DFT results

* InPtSr (No. 62), r2SCAN structure, axes b < a < c: r2SCAN + Boltzmann transport with a constant mean free path (remark: this method missed its lab check; the bands' parts of the mean Hall coefficient nearly cancel, so unequal scattering could change even its sign; so anisotropic that a polycrystal's value can lie far from the mean) weak-field ordinary Hall coefficient at 295 K with the magnetic field along the a axis 3.69 ×10⁻¹⁰ m³/C, low-field ordinary Hall constant at 295 K for a field applied along the b direction (positive if hole-like) -4.60 ×10⁻¹⁰ m³/C, initial slope dρ_H/dB of the ordinary Hall resistivity at 295 K for B ∥ c (negative if electron-like) 2.62 ×10⁻¹⁰ m³/C, direction-averaged initial slope dρ_H/dB of the ordinary Hall resistivity at 295 K (negative if electron-like) 0.571 ×10⁻¹⁰ m³/C
* gaseous OsF3⁻, quintet, anion of: osmium trifluoride: B2GP-PLYP-D3(BJ)//ωB97X-D3(BJ) ΔE_elec(triplet − quintet) 0.26 eV
* the aqueous reaction SiH(OH)(CH3)(SiH3) + HF → SiF(OH)(CH3)(SiH3) + H2, undissociated molecules at 1 mol/L in pure water, no explicit solvent: LC-ωPBE-D3(BJ)/SMD//B3LYP-D4 (remark: checked against only a few measurements; the continuum hydrates HF too weakly) G(products) − G(reactants) at 25 °C -116.5 kJ/mol
* bare Mo(110) versus amorphous Si3N4 with 4.3 F and 4.3 NH per nm², initial uptake of Mo(CO)6 with no inhibitor, precursor at 10 Pa: transition-state theory on r2SCAN+rVV10 (no better than guessing on published processes) (remark: this method missed its lab check on sticking probabilities; first steps on ideal surfaces, not a film's selectivity; one patch of a glass that a learned potential made; the slab has a lower form; this approach missed its lab check on selectivity; uptake on Mo(110) may be too high) log10 of the uptake rate on Mo(110) over that on fluorinated Si3N4 (150 °C) 13.8, log10 of the uptake rate on Mo(110) over that on fluorinated Si3N4 (250 °C) 11.9, log10 of the uptake rate on Mo(110) over that on fluorinated Si3N4 (350 °C) 10.5
* chromium–indium neutral-atom pair in isolation, lowest electronic state found: scalar-relativistic r2SCAN ΔE from the lowest to the next-lowest electronic configuration found at R = 0.9 Å 0.25 eV, ΔE from the lowest to the next-lowest electronic configuration found at R = 1 Å 0.18 eV, ΔE from the lowest to the next-lowest electronic configuration found at R = 1.1 Å 0.13 eV, ΔE from the lowest to the next-lowest electronic configuration found at R = 1.2 Å 0.01 eV, ΔE from the lowest to the next-lowest electronic configuration found at R = 1.3 Å 0.29 eV, ΔE from the lowest to the next-lowest electronic configuration found at R = 1.4 Å 0.43 eV
* B-substituted GaN in the rocksalt structure (B cation-site fraction 2.08%), stress-free, one quasi-random Ga47BN48 cell: HSE06 on r2SCAN+rVV10 geometries (remark: the same calculation in r2SCAN+rVV10 missed its lab check) E − E_wz 946.8 meV per formula unit
* dissociative electron ionisation of an isolated PHF2 molecule into PF2⁺, atomic hydrogen and 2 outgoing electrons: ωB97M-V//ωB97X-D3(BJ) (remark: not checked against measurements) thermodynamic threshold energy at 0 K 11.88 eV
* amorphous form of InGaZnO4, O atom (bonded to 2 In, 1 Ga and 1 Zn; 3.11 Å from the defect) at an O vacancy holding two H (charge 0; as two H on metals; the missing O was bonded to 2 In, 1 Ga and 1 Zn; nearest metals Ga at 2.1 Å, In at 2.2 Å, Zn at 2.3 Å, In at 2.5 Å and Zn at 3.2 Å): DFT-r2SCAN (remark: such values missed their lab check; a learned potential made the glass; the sign means little, as η is near 1) ¹⁷O quadrupolar coupling constant C_Q 2.21 MHz, quadrupolar asymmetry 0.92
* MoO2Cl2/Ir(111), clean surface, coverage 0.98 per nm², reacted: split into MoO2Cl (on Ir) and Cl (on Ir), 1 Mo-Cl bond opened: r2SCAN+rVV10 (remark: this method missed its lab check; other products may be lower) energy change on reactive adsorption of the gas-phase molecule (negative if exothermic) -2.65 eV
* reaction CO* → C* + O* on Al/Ni-terminated NiAl(110) precovered with 8.5 CO per nm², 0.94 nm² cell: harmonic transition-state theory on r2SCAN+rVV10//rev-vdW-DF2 (remark: the same calculation in rev-vdW-DF2 missed its lab check on clean surfaces' barriers; the surface itself rearranges; the barrier may be too high, as the path starts above the reactants' lowest state; the saddle has no imaginary mode on a rigid slab; the saddle is mainly another motion than the bond's breaking) log10 of the reverse rate constant in s⁻¹ at 300 °C, per site at unit coverages -4.2
* surface reaction RhH(PF3)2_ads → Rh(PF3)2_ads + H_ads on single-crystal Rh(111): harmonic transition-state theory on r2SCAN+rVV10//rev-vdW-DF2 (remark: the same calculation in rev-vdW-DF2 missed its lab check on barriers; the slab's lower magnetic state isn't used) log10 of the reverse rate constant in s⁻¹ at 300 °C, per site at unit coverages 12.5
* hydroxylated monoclinic ZrO2(-111), with 4.5 bridging OH per nm², reaction O-H* + Ru(dmbd)(CO)3 → O-Ru(CO)3(dmbd·H)* (Ru(dmbd)(CO)3 = tricarbonyl(2,3-dimethylbutadiene)ruthenium), 1.33 nm² cell, gas at 10 Pa: transition-state theory on HSE06-D3(BJ)//r2SCAN+rVV10 (remark: r2SCAN+rVV10 missed its lab check on sticking probabilities; a higher saddle may lie on the way; a lower path may exist; with estimated vibrations) log10 of the rate constant from the adsorbed state in s⁻¹ at 250 °C -3.8